Computed values

amorphous-phase HfF₄, reaction Hf* + 4 F* + 4 CH3OH(g) → Hf vacancy + Hf(OCH3)4(g) + 4 HF(g) at a top Hf atom (originally bonded to 6 F), 1.39 nm² cell
functional: ωB97M-V//r2SCAN+rVV10
remark: r2SCAN+rVV10 missed its lab check on which materials etch; one site of one small amorphous model
overall ΔE per removed atom: 4.83 eV